With LAK on r2SCAN geometries, we obtain for CdTe (F-43m) with P on 3.12% of the Te sites (4.5×10²⁰ cm⁻³) (periodic array of neutral dopants, at the undoped r2SCAN+rVV10 lattice, no spin-orbit coupling) (remark: the same calculation in HSE06 missed its lab check) an increase in the optical gap ΔE_g,opt (undoped host, rigid bands, equal hole density) of 0.250 eV, a plasma effective mass of holes (undoped host, rigid bands, same carrier density) of 0.619 m_0 and an unscreened plasma frequency ħω_p (rigid-band model of the undoped host, same hole density) of 1.00 eV.
Calculations on N on O's site next to N on O's site in monoclinic HfO2 (P21/c) (in its lowest form at each charge) with DD-r2SCAN (remark: the spin is unsure; not checked against measurements) yield an Ω_rel for q = +2 with E_F at the valence-band maximum of 3.7 Å³ and a relaxation volume in charge state +2 with the Fermi level at the conduction band minimum of 6.2 Å³.
Calculations on an O atom (bonded to 2 In and 1 Ga; 3.30 Å from the defect) (the lower in shift of 2 such) at an O vacancy (charge 0; the missing O was bonded to 2 In and 1 Ga; nearest metals In at 1.5 Å, Ga at 1.7 Å, Zn at 2.5 Å, In at 2.7 Å and Ga at 3.0 Å) in InGaZnO₄ (amorphous, low density, 4.75 g/cm³) with r²SCAN (remark: not checked against measurements; a learned potential made the glass; includes a lasting rearrangement of the glass; with the core hole its sign may differ) yield an initial-state O 1s core-level shift (CLS) from the mean O binding energy in the defect-free film of -0.20 eV and an O 1s binding energy shift in the initial-state approximation, relative to the same atom without the defect of 0.10 eV.
Calculations on CH2NH adsorbed on Al-terminated D023-ZrAl3(110) with detailed balance with unit sticking on optB88-vdW//rev-vdW-DF2 (remark: the same calculation in rev-vdW-DF2 missed its lab check on binding energies) yield a log10 of the rate constant for desorption in s⁻¹ at 200 °C of -1.1, a log10 of the rate constant for desorption in s⁻¹ at 300 °C of 2.2 and a log10 of the rate constant for desorption in s⁻¹ at 400 °C of 4.4.
Calculations on an ordered monolayer of the alcohol C12H26O (R-OH → RO* + H*, R = dodecyl, H* on a surface anion) on bare MgO(100) (3.25 molecules per nm², 2 per cell) with r2SCAN+rVV10 on rev-vdW-DF2 geometries (remark: this kind of calculation missed its lab check; such changes were mostly too negative; protons moved, so the layer isn't quite the equation's product) yield a Φ_coated − Φ_uncoated (step in E_vac at zero band bending) of 0.08 eV.
With HSE06, we obtain for interstitial H near the interface of Al2O3 on In-terminated InAs(001) (7.1 Å into the InAs from interface 1, the upper cation-terminated (001) face of InAs against Al2O3, bonded to 1 As at charge +1, bonded to 1 In at charge -1) (remark: one site in one model; its depth differs with its charge; this method missed its lab check) an effective Hubbard correlation energy U of the defect at charge 0 of -0.85 eV.
Calculations on the band of the C-H stretch of CH bonded to two C and Si (one mode per cell) at the reacting site after the step Si-H* + CoCp2 → Si-C5H5* + CoH(C5H5) on H-passivated Si(100)-2×1 surface made up of H–Si–Si–H dimers (simulation cell of 1.2 nm²) with PBEsol (remark: not checked against measurements; the product may have lower forms; rough, from few k-points) yield an in-plane infrared intensity I_x + I_y per cell of 6.4 km/mol.
With TASK on r2SCAN geometries, we obtain for MgZnO2 (Pmc21) with F on 6.25% of the O sites (2.6×10²¹ cm⁻³) (ordered alloy, periodic array of neutral dopants, site beside 2 Mg and 2 Zn, at the undoped r2SCAN lattice, site symmetry m, no spin-orbit coupling) (remark: not checked against measurements; another form is close in energy, and other methods may prefer it) a rigid-band E_F − E_CBM of the pure host at equal electron concentration of 1.484 eV and an electronic density of states at E_F from the undoped band structure, rigidly filled with the same number of conduction electrons of 3.4e+21 per eV per cm³.
With rev-vdW-DF2 on r2SCAN+rVV10 geometries, we obtain for the reaction Ge-Se + H2S → Ge-SH + H-Se of one molecule with one Ge-Se bond in amorphous phase of GeSe₂ (for one 2.38 Å Ge–Se bond selected for low product energy, attacked Ge coordinated by 4 Se, leaving Se by 2 Ge, Ge–Se–Ge angle 81°) (remark: barely checked against measurements; a learned potential made the glass; probably about 0.2 eV too low, to judge by coupled cluster on molecules) an energy of the transition state with respect to the separated reactants (free molecule and glass) of 0.78 eV and an energy barrier relative to the most stable pre-reaction complex at the bond of 1.20 eV.
Calculations on Ru(acac)3(ads) → Ru(CH₃C(O)CHC(CH₂)O)(acac)2(ads) + H(ads) on B-precovered Ru(101̄5) (10.6 B/nm²) (1.69 nm² cell, acac: acetylacetonate) with r2SCAN+rVV10//rev-vdW-DF2 (remark: the same calculation in rev-vdW-DF2 missed its lab check on clean surfaces' barriers; the surface itself rearranges; the program warned about an electronic state; the search may have missed a lower arrangement of the layer) yield a reaction barrier measured from the adsorbed reactant of 0.44 eV.
With r²SCAN, we obtain for a Zn atom (bonded to 4 O; 2.92 Å from the defect) at interstitial H (charge -1; as a hydroxyl; nearest metals Zn at 2.4 Å, In at 2.4 Å, Zn at 2.4 Å, In at 2.5 Å and Zn at 2.9 Å) in amorphous In-Ga-Zn-O (In:Ga:Zn = 5:1:6) (remark: such values missed their lab check; a learned potential made the glass; the structure isn't a minimum in HSE06; it may ionize in a larger cell; metals trap two of the electrons, and in HSE06 such forms are almost never as stable as charge +1) a ⁶⁷Zn C_Q of -16.1 MHz and an asymmetry parameter of the nuclear quadrupole interaction of 0.62.
Calculations on a substrate-free layer, 0.39 nm thick, parallel to the (001) plane of ditungsten nitride (W₂N) (I4₁/amd) (6-atomic-layer slab, W-terminated on both sides, unrelaxed spacing of 0.14 Å to the subsurface N layer) with RPBE on rescaled r2SCAN geometries yield a N(E_F) of 0.485 states/(eV atom).
With PBE0-D3(BJ)//ωB97X-D3(BJ), we obtain for the reactant complex of the gas-phase ligand exchange Rh(CH2CHCH2)3 + Al(N(CH3)2)3 → Rh(CH2CHCH2)2(N(CH3)2) + Al(CH2CHCH2)(N(CH3)2)2 (calculated as a singlet) (remark: not checked against measurements) a H(298 K) − ΣH(free reactants, 298 K) of -32.7 kJ mol⁻¹.
With PBEsol ΔSCF on r2SCAN+rVV10 geometries, we obtain for a surface Al atom (bonded to 3 O, and to N of the adsorbate; 0.3 Å above the adsorbate-free surface's top heavy atom) beside intact adsorbed HNEtMe on clean α-Al₂O₃(0001) (adsorption density 0.73 nm⁻²) an E_B(Al 2p3/2) − E_B(substrate Al 2p3/2) of -0.36 eV.
With r²SCAN, we obtain for an O atom (bonded to 2 In and 1 Ga; 3.37 Å from the defect) at an O vacancy (charge 0; the missing O was bonded to 1 In, 2 Ga and 1 Zn; nearest metals In at 1.6 Å, Ga at 1.6 Å, Ga at 2.7 Å, Zn at 3.1 Å and Ga at 3.2 Å) in amorphous In-Ga-Zn-O (In:Ga:Zn = 3:2:1) (remark: such values missed their lab check; a learned potential made the glass; the structure isn't a minimum in HSE06) a ¹⁷O NMR quadrupolar coupling parameter C_Q of 3.95 MHz and an asymmetry parameter of the nuclear quadrupole interaction of 0.58.
With ωB97M-V/C-PCM//B3LYP-D4, we obtain for the cleavage of the Cd–Te bond by H₃PO₄ in water for the Cd(OH)(H₂O)₂-TeH cluster model of CdTe (microsolvated by 3 extra waters, 1 mol/L etchant, metal binds the entering ligand first) (remark: this method missed its lab check; a structure keeps a stray imaginary mode; includes the metal's uptake of water; the metal may hold too few waters) a ΔG_RC relative to isolated reactants (T = 25 °C) of -61.4 kJ mol⁻¹, a ΔG of TS1 for Cd-O bond formation at 25 °C with respect to the separate reactants of -58.3 kJ mol⁻¹, a free energy at 25 °C of the intermediate with the bond unbroken and a new non-aqua ligand on the metal centre, relative to the isolated reactants of -67.6 kJ mol⁻¹, a relative free energy of the second TS (reference: separated reactants), Cd–O bond forming as the Cd–Te bond breaks, 25 °C of -17.7 kJ mol⁻¹ and a Gibbs free energy change from the separated reactants to the product complex at 25 °C of -17.2 kJ mol⁻¹.